[r²SCAN+rVV10] Hf₂N₂S (space group P3̄m1, #164): formation energy = -2.04 eV/atom